Calculated properties

FeIr2Zn (P4/mmm, no. 123); SOGGA (remark: not the ground state; without LO-TO splitting); top optical phonon: 290 cm-1
ScB3N4 (Amm2, no. 38), Imm2 atomic arrangement; B3PW91; median energy of the optical transitions: 8.502 eV
MnIrPt6 (I4/mmm), -1.2% biaxial strain in the (001) plane; PBEsol; theoretical band gap: 0.00 eV
VMo2C2 (R-3m); SevenNet-l3i5 (machine-learned potential); energy of formation: -0.31 eV/atom
TaNiGa (P-62m, no. 189), biaxial ε∥ = +1%, (0001) plane; r²SCAN; lattice constant a: 6.356 Å; lattice constant c: 3.644 Å; density: 12.09 g/cm³; mean distance to the nearest neighbour: 2.479 Å; shortest distance from Ga to its first shell of neighbours: 2.406 Å; longest distance from Ga to its first shell of neighbours: 2.440 Å
TlPtF3 (Pm-3m, no. 221); TM; volume: 16.2 Å³/atom
C7H7ClO4 (P-1), +1.5% biaxial strain in the (010) plane; PET-OMat-S+D3(BJ) (machine-learned potential); energy relative to the unstrained cell: 0.314 meV/atom; mean in-plane stress, positive in tension: 0.298 GPa
LiCa2RuO6 (I4/m, no. 87), +0.8% strain applied along the [110] axis; PET-OMat-S (machine-learned potential); volume: 11.4 Å³/atom